- monoclinic magnesium manganese oxide (MgMnO2) (space group C2/m), Fe on the Mn site, 1 in 8: SCAN net spin moment of the cell 1 μB, largest spin moment on one atom 4.491 μB
- trigonal Se3 Ta1 Te1 W1 (space group P3m1), neutral W vacancy defect, 24-atom cell: PBE+D3(BJ) mean outward shift of the defect site's first shell of neighbours 0.017 Å, largest shift of a host atom 0.095 Å